DFT results

r2SCAN with HSE06 band edges gives interstitial H in Lu2Sn2O7 (space group Fd-3m) (in the growth that favours it most) a ΔH_f (E_F = E_VBM + E_g/2) of 0.78 eV.

r²SCAN gives the barite-type BaSeO₄ (001) surface (top layer O, then O and Ba) an outward relaxation of surface O atoms relative to the slab center of -0.05 angstrom.

r²SCAN gives a random alloy of Gd3Bi0.25Sb0.75O3 (space group C2/m) an average sphere-integrated spin moment magnitude per Gd atom of 6.84 μ_B.

HSE06 gives Bᵢ diffusion in CdTe (singly positive) (remark: this method missed its lab check) a 3D migration barrier of 0.83 eV.

r²SCAN predicts that the (01-12) surface of CaSc3(BO3)4 (space group R32) (ending in O over CaBO (out of CaScB2O2) and O) has an electron work function of 6.18 eV.

r2SCAN with HSE06 band edges gives Cl_S in AgAlP₂S₆ (space group Fdd2) (16b lattice site, (x, y, z) = (0.03, 0.27, 0.66), growth limit where this defect forms most easily) a defect formation energy at the valence band maximum (q = +1) of -0.22 eV and a defect formation energy at the valence band maximum (q = -1) of 2.83 eV.

r2SCAN with HSE06 band edges gives O_As in CdSiAsP (space group Cc) a zero-phonon line energy E_ZPL for capture of a hole by the defect with charge -1 of 1.02 eV, a structural relaxation energy after a defect of charge -1 captures a hole of 0.55 eV, a mean phonon energy of the q → q + 1 hole-capture transition with q = -1 of 23 meV, a Huang–Rhys factor (lower bound) for hole capture in the -1 charge state of 23.9, a classical barrier for nonradiative hole capture in charge state -1 of 0.10 eV and a luminescence band maximum for radiative capture of a hole by the defect with charge -1 of 0.48 eV.

HSE06 gives the (100) surface of Bi2(SO4)(TeO3)2 (space group C2/c) (ending in O over O and Bi, from the bulk band edges) an electron affinity (EA) of 2.83 eV.

r²SCAN predicts that Pᵢ diffusion in GaN (singly negative) (remark: In r2SCAN a form with the displaced host atom further from the guest, or the host further rearranged, lies up to 0.5 eV below the lowest compact form) has a 2D migration barrier in the (0 0 1) plane of 1.40 eV and a migration barrier ΔE_m in all three dimensions (upper limit) of 1.64 eV.

r2SCAN with HSE06 band edges gives F vacancy in K2GeF6 (space group P-3m1) a luminescence band width at 300 K for capture of a hole by the defect with charge 0 of 0.97 eV.

r2SCAN with HSE06 band edges gives V_Al in AgHg₂AlS₄ (space group I4̄2m) (optimal growth conditions for forming the defect) (remark: further charges may be stable) a defect formation energy at the valence band maximum (q = -3) of 5.55 eV.

r2SCAN with HSE06 band edges predicts that Li_Sr in Sr₃ZnPtO₆ (space group R3̄c) (optimal growth conditions for forming the defect) (remark: further charges may be stable) has a ΔH_f (E_F = E_VBM + E_g/2) of 0.27 eV.

r²SCAN predicts that the HfTi₂Pd₄Sb₄ (001) surface (space group I4̄2m) (top layer a half-occupied layer of Pd, then Sb, from the bulk band edges) has an electron affinity (EA) of 3.71 eV.

r²SCAN predicts that W as a dilute alloying solute in ScGe (space group Cmcm) (remark: it replaces Sc) has a ΔH_sol at saturation of 1.18 eV and a ΔV on adding the solute of -11.1 Å³ per solute atom.

r2SCAN+rVV10 with HSE06 band edges predicts that Laᵢ in α-La₂S₃ (remark: further charges may be stable) has a (2+/3+) CTL above the VBM of 1.56 eV, a (2+/3+) CTL below the CBM of 0.17 eV, a (+/2+) CTL above the VBM of 1.65 eV, a (+/2+) CTL below the CBM of 0.08 eV, a (0/+) CTL above the VBM of 1.71 eV and a (0/+) CTL below the CBM of 0.02 eV.

HSE06 predicts that W_Nb in Nb₂O₂(Se₂O₅)(SeO₃)₂ (space group Pc) (position 2a, x/a = 0, y/b = 0.0, z/c = 0) (remark: further charges may be stable) has a (-/+) CTL above the VBM of 2.83 eV and a (-/+) CTL below the CBM of 0.88 eV.